First-principles data

Crystal & Symmetry & Case & Method & Remark & Result \\
\hline
neutral S atom interacting with a neutral Ti atom in vacuum & - & lowest-energy state found, with respect to the isolated atoms & scalar-relativistic CCSD(T) & not checked against measurements & interaction energy at a separation of 1 Å 70.65 eV; interaction energy at a separation of 1.1 Å 44.84 eV; interaction energy at a separation of 1.2 Å 28.82 eV; interaction energy at a separation of 1.3 Å 17.45 eV; interaction energy at a separation of 1.4 Å 9.480 eV; interaction energy at a separation of 1.5 Å 4.131 eV \\
Mg3Ni2Ga & Fd-3m & r2SCAN structure & LAK + Boltzmann transport with a constant mean free path & the same calculation in r2SCAN missed its lab check & effective carrier density derived from the magnitude of the averaged Hall coefficient at 295 K 14.0 ×10²² cm⁻³; Hall mobility μ$_H$ at 295 K per nanometer of mean free path 0.302 cm²/(V s) \\
In-Zn-O in the amorphous phase (In:Zn at. ratio 1:1) & - & O atom (bonded to 2 In and 2 Zn; 4.00 Å from the defect) at interstitial H (charge -1; as H on metal; nearest metals Zn at 1.6 Å, In at 2.1 Å, In at 2.3 Å, Zn at 2.6 Å and Zn at 3.1 Å) & HSE06 on r2SCAN geometries & such values missed their lab check; a learned potential made the glass; usually not the lowest form at this charge; includes a lasting rearrangement of the glass; the sign means little, as η is near 1 & ¹⁷O quadrupole coupling C_Q (eQV_zz/h) 1.45 MHz \\
the gas-phase dissociative electron attachment e⁻ + GeF(dmamp) → GeF⁻ + dmamp & - & dmamp: 1-dimethylamino-2-methyl-2-propoxo & B2GP-PLYP-D3(BJ)//ωB97X-D3(BJ) & not checked against measurements & thermochemical reaction threshold ΔE(0 K) 4.03 eV \\
an isolated pair of neutral Cs and Hg atoms & - & lowest electronic state found, spin-unrestricted & scalar-relativistic r2SCAN & - & number of spin-up minus spin-down electrons with the atoms 0.4 Å apart 3; number of spin-up minus spin-down electrons with the atoms 0.45 Å apart 1; number of spin-up minus spin-down electrons with the atoms 0.5 Å apart 1; number of spin-up minus spin-down electrons with the atoms 0.6 Å apart 3; number of spin-up minus spin-down electrons with the atoms 0.7 Å apart 3; number of spin-up minus spin-down electrons with the atoms 0.8 Å apart 5 \\
anatase TiO$_2$:Zr (6 Zr_Ti per 8 f.u.) & - & P$\bar{1}$, one SQS, σ$_{ij}$ = 0, ideal anatase frame with a ≤ b & DFT (LDA) & the same calculation in PBEsol on the r2SCAN+rVV10 structure missed its lab check & ε$_∞$ along a 5.05; high-frequency dielectric constant along b 5.08; high-frequency dielectric constant along c 4.72 \\
a-InGaZnO$_4$ model prepared by cooling at 270 K/ps & - & Zn atom (bonded to 4 O at 1.90 to 2.08 Å), melt-quench model no. 6, without defects & HSE06 on r2SCAN geometries & such values missed their lab check; a learned potential made the glass; the sign means little, as η is near 1 & nuclear quadrupole coupling constant C_Q of ⁶⁷Zn 28.8 MHz \\
bare Cu(111) & - & reaction HfCpCl3 → Hf(C5H5)Cl2* + Cl* (HfCpCl3 = trichloro(cyclopentadienyl)hafnium) at a full inhibitor layer of acetylacetone (enol) (bound by Hacac → C5H7O2* + ½ H2; 2.7 per nm²), 1.48 nm² cell & rev-vdW-DF2//r2SCAN+rVV10 & not checked against measurements; the inhibitors move aside, over an unknown barrier & energy of the adsorbed products relative to the separated reactants 0.09 eV \\
Au$_3$Zn & Cmce & r2SCAN-relaxed structure, c < b < a & HSE06 + Boltzmann transport with a constant mean free path & not checked against measurements & transverse ordinary magnetoresistance Δρ/ρ$_0$ (three-axis mean, B × mean free path = 100 T·nm) 5.8 %; transverse ordinary magnetoresistance Δρ/ρ$_0$ (three-axis mean, B × mean free path = 1000 T·nm) 110 %; ordinary (orbital) longitudinal magnetoresistance averaged over three axes at a field–mean-free-path product of 100 T nm 2.7 %; ordinary (orbital) longitudinal magnetoresistance averaged over three axes at a field–mean-free-path product of 1000 T nm 40 % \\
[Ga(OH)(H$_2$O)$_5$]2+ = [Ga(OH)$_2$(H$_2$O)$_4$]+ + H+ (aqueous) & - & - & ωB97M-V/SMD//B3LYP-D4 with no outer waters and a literature proton hydration energy & this method missed its lab check; the method's mean absolute error on like measurements is 4.1 log units & acid dissociation exponent at 25 °C -1.5; standard free energy of reaction (ΔG°_r, 25 °C) -8.4 kJ mol⁻¹ \\
CCC adsorbed on Al-terminated γ-TiAl(110) & - & - & rev-vdW-DF2 & this method missed its lab check & ΔE$_f$ [CH$_4$(g)/H$_2$(g) reference] 3.64 eV \\
amorphous InGaZnO_x (In/Ga/Zn molar ratio 10/1/1) & - & In atom (bonded to 5 O and 1 H; to 6 O without the defect; 2.31 Å from the defect) at an O vacancy holding two H (charge +2; as one H on metal and a hydroxyl; the missing O was bonded to 4 In; nearest metals In at 2.1 Å, In at 2.2 Å, In at 2.3 Å, In at 2.3 Å and In at 3.4 Å) & HSE06 on r2SCAN geometries & such values missed their lab check, which had only other elements; a learned potential made the glass & QCC C_Q for In-115 153 MHz \\
aqueous oxidation of the Si-Si bond of SiH-Si across the dimer of a nine-atom cage cut from Si(100) and capped with H (a cluster model of silicon) by peracetic acid & - & oxidation in a single elementary step, 1 molar etchant, 3 more waters included explicitly & B3LYP-D4/C-PCM & this method missed its lab check & rise in G at 25 °C evaluated between the same two points as the ωB97M-V barrier 108.0 kJ mol⁻¹ \\
monoclinic HfO2 & P21/c & C on O's site, charge -1, spin 1/2, on the O site with 4 Hf at a mean 2.20 Å, about C1 symmetry, nucleus: Hf with 6 O at 2.05 to 2.29 Å and 1 C at 2.18 Å, 2.18 Å from the atom with the most spin & r2SCAN on HSE06 geometries & this charge is never the stable one & Voronoi spin population of the atom 0.016 electrons \\
aqueous-phase Si–N bond cleavage by H2O in the silicon nitride model cluster Si(NHSiH$_3$)(OH)$_2$-NHSiH$_3$ & - & in neat water with 3 additional explicit waters, associative route & r2SCAN-D4/SMD//B3LYP-D4 & this method missed its lab check; in ωB97M-V/SMD it lies below a neighboring minimum, so is no barrier from that side & ΔG‡ for Si-N bond cleavage via TS3 measured from the separated reactants at 25 °C 21.4 kJ mol⁻¹ \\
gas-phase negative ion formation via e⁻ + GeHI → GeH + I⁻ & - & - & ωB97M-V//ωB97X-D3(BJ) & not checked against measurements & thermochemical reaction threshold ΔE(0 K) -0.23 eV \\